a free-standing (100) film of 8 cation layers cut from tetragonal (P42/nmc) HfO2, indexed on a 3.6 × 3.6 × 5.2 Å cell, with 1 HF taken up on each face per 37 Å² cell by HSE06 on r2SCAN+rVV10 geometries (remark: not checked against measurements; it may have no barrier to the lower form; rough, as the bare film leaves this phase; only metastable) -> integral adsorption energy per HF, starting from the uncovered film (negative for exothermic uptake) -1.792 eV
substrate-free ZrO2 film with a thickness of 8 cation layers, cut parallel to the (011) plane of the polar Pca21 crystal, polar axis c, with 1 × (O replaced by NH) on each face per 38 Å² cell, faces named by its polarization as cut by r2SCAN+rVV10 (remark: not checked against measurements; the film left that phase as it relaxed, and what it became depends on the search; rough, as the bare film leaves this phase) -> substitution energy relative to the clean slab, per O replaced by NH, with NH3 as reactant and H2O as by-product (negative if exothermic) 1.214 eV
substrate-free Hf0.5Zr0.5O2 film with a thickness of 8 cation layers, cut parallel to the (011) plane of the polar Pca21 crystal, polar axis c, Hf and Zr in alternate planes, with 2 × (F⁻ added on the positive face and O replaced by F on the negative face) per 37 Å² cell, faces named by its polarization as cut by LDA on r2SCAN+rVV10 geometries (remark: not checked against measurements; the film left that phase as it relaxed, and what it became depends on the search; rough, as the bare film leaves this phase) -> energy change relative to the clean slab per surface charge pair added, with HF uptake and H2O release (negative if favourable) -1.987 eV